First-principles data

| Crystal | Case | Method | Remark | Result |
|---|---|---|---|---|
| a-Al2O3 (7.2 F/nm²) | F atom (bonded to Si, and to Al of the surface; F-Si 1.81 Å, F-surface Al 1.76 Å; one of 2 alike) of intact adsorbed SiF4, adsorbate coverage of 0.90 per nm² | HSE06 ΔSCF on r2SCAN+rVV10 geometries | not checked against measurements; one small patch, and a learned potential made the glass; the surface is metastable, as it has a lower form; at best metastable, as a reacted form is lower; a bond of the surface opens | F 1s binding energy shift relative to F bonded to Si in gas-phase SiF4 -0.48 eV |
| Si(100)-(2×1), with one H on each dimer atom | F atom (in F2Si; bonded to Si; one of 2 alike) of reacted SiF2 (inserted into a surface Si-Si bond), coverage 0.85 per nm² | r2SCAN ΔSCF on r2SCAN+rVV10 geometries | not checked against measurements; other products may be lower | F 1s binding energy shift relative to F bonded to Si in gas-phase SiF2 -2.43 eV; F 1s initial-state shift vs. Si-bound F in SiF2(g) -0.38 eV; final-state contribution to the F 1s core-level shift relative to F bonded to Si in gas-phase SiF2 -2.05 eV |
| pristine monoclinic HfO2(-111) | F atom (bonded to 2 Hf of the surface) of reacted F2 (split into 2 × F (on Hf)), adsorbate coverage of 0.76 per nm² | HSE06 ΔSCF on r2SCAN+rVV10 geometries | not checked against measurements; other products may be lower | F 1s binding energy shift relative to F bonded to F in gas-phase F2 -6.94 eV |
| α-cristobalite SiO2(101) surface with 4.9 single silanol groups per nm² | F atom (in ClF2; bonded to Cl; F-Cl 1.64 Å) of reacted ClF3 (split into ClF2HO (with OH from the slab, with no bond to the surface) and F (on Si)), adsorbate coverage of 0.61 per nm² | r2SCAN ΔSCF on r2SCAN+rVV10 geometries | not checked against measurements; other products may be lower; less sure, as electrons probably drifted into a level that the hole pulls down | ΔBE(F 1s) relative to the site-averaged value for F bonded to Cl in gas-phase ClF3 -0.76 eV; final-state (screening) part of the F 1s shift (relative to F bonded to Cl in gaseous ClF3, the mean over its unlike such atoms) -0.94 eV |